Simulation summary

Within r²SCAN, an O atom (bonded to 2 In and 1 Ga; 2.51 Å from the defect) at interstitial H (charge -1; as H on metal; nearest metals In at 1.8 Å, Ga at 2.3 Å, In at 2.9 Å, In at 2.9 Å and In at 3.7 Å) in amorphous In-Ga-Zn oxide (In:Ga:Zn = 10:1:1) (remark: not checked against measurements; a learned potential made the glass; usually not the lowest form at this charge; without the cell's charged background, about 0.2 eV higher per unit of positive charge; with the core hole its sign may differ) is found to have an initial-state oxygen 1s core-electron binding energy minus its mean value in the film without defects of -0.55 eV and an initial-state O 1s core-level shift (CLS) from the same atom's binding energy in the pristine structure of -0.23 eV. An O atom (of a hydroxyl; neighbours In at 2.23 Å (which has 6 O), In at 2.38 Å (5 O), In at 2.59 Å (5 O); H at 0.986 Å; 0.99 Å from the defect) at interstitial H (charge -1; as a hydroxyl; nearest metals In at 2.5 Å, In at 2.6 Å, In at 2.8 Å, In at 2.9 Å and In at 3.0 Å) in amorphous In2O3 was studied in r²SCAN (remark: not checked against measurements; a learned potential made the glass; it may ionize in a larger cell; metals trap two of the electrons, and in HSE06 such forms are almost never as stable as charge +1; includes a lasting rearrangement of the glass; without the cell's charged background, about 0.2 eV higher per unit of positive charge; with the core hole its sign may differ), where its initial-state oxygen 1s core-electron binding energy minus its mean value in the film without defects equals 0.32 eV and its initial-state O 1s core-level shift (CLS) from the same atom's binding energy in the pristine structure equals 0.78 eV. Within HSE06 + a hydrogenic model with r2SCAN's band mass, Te on P's site in zinc-blende GaP (space group F-43m) (remark: this method missed its lab check) is found to have a transition level ε(1+/0) measured from the VBM of 2.23 eV and a transition level ε(1+/0) measured down from the CBM of 0.03 eV. Experiment gives GaP (zincblende, F-43m) a defect level below the conduction band of 89.8 meV (for Te, donor) and a defect level below the conduction band of 0.0895 eV (for Te, donor, P site). Within optB88-vdW//rev-vdW-DF2, 5 MoI4 + 16 SiH2I2 → Mo5Si3 + 13 SiI4 + 16 H2 (Mo5Si3 solid, all other species gaseous) (remark: this method missed its lab check, putting depositions too far uphill) is found to have a reaction energy (electronic) of -10.38 eV, a ΔG at 200 °C with each gas at 1 bar of -12.50 eV, a ΔG at 300 °C with each gas at 1 bar of -12.85 eV and a ΔG at 400 °C with each gas at 1 bar of -13.22 eV. Within r²SCAN, Bi on N's site in VN (space group P-6m2) (rich limits set by the pure elements or spontaneous vacancies, ignoring other compounds) (remark: not checked against measurements) is found to have a defect formation energy of dissolved Bi, V-rich chemical potentials, bulk Bi reference of 11.77 eV and a defect formation energy of dissolved Bi, N-rich chemical potentials, bulk Bi reference of 14.48 eV. A complex of a Ga-for-Al substitution and an Al-site vacancy in 2H-AlN (charge 0, spin 3/2, about Cs symmetry) was studied in r2SCAN on HSE06 geometries, where its integrated spin density summed over all Al sites equals 0.00 electrons, its integrated spin density summed over all Ga sites equals 0.00 electrons and its integrated spin density summed over all N sites equals 3.00 electrons. Within DD-PBE0 on HSE06 geometries, vanadium (V, which isn't a vacancy) on C's site in C (space group Fd-3m) (charge 0, spin 1/2, about D2d symmetry, nucleus: C with 3 C at 1.50 to 1.51 Å and 1 V at 1.81 Å, 1.81 Å from the atom with the most spin, mean of 4 alike) is found to have a ¹³C Fermi contact term a of -15.5 MHz, a ¹³C anisotropic hyperfine parameter b (A∥ = a + 2b) of -0.58 MHz and a net spin within the atom's Voronoi cell of -0.002 electrons. The etch step (*O)3Si(OH) + H2O(g) + H2O(g) → (*O)2Si(OH)2 + *OH + H2O(g) (H2O breaking the Si-O back bond, with a second H2O as the proton's relay) on a-SiO2 slab carrying 1.4 free OH per nm² of surface (at the Si that starts bonded to O at 1.62, O at 1.64, O at 1.64 and O at 1.66 Å, whose 1.66 Å bond breaks, 1.45 nm² cell) was studied in HSE06-D3(BJ)//r2SCAN+rVV10 with a ωB97M-V cluster correction (remark: not checked against measurements; one patch of a glass that a learned potential made; one site of one small amorphous model; the surface is metastable, as it has a lower form), where its pre-reaction coadsorption energy of the two molecules (negative values indicate binding) equals -1.82 eV, its overall reaction energy (isolated reactants to isolated products) equals -1.91 eV, its energy of reaction from infinitely separated reactants to surface-bound products prior to desorption equals -2.31 eV and its desorption energy E_des of the volatile product equals 0.39 eV.